1. Li4CdN2 (C2/m): PBEsol (remark: doubtful: it relaxed to a cell whose proportions differ from the given one's by over 8%) bulk modulus 67 GPa
2. InF3 (R-3c), (0001) in-plane biaxial strain of -0.75%: PBE0@PBE computed minimum direct band gap 7.156 eV; vs expt.: unstrained InF3 (R-3c): band gap = 8.2 eV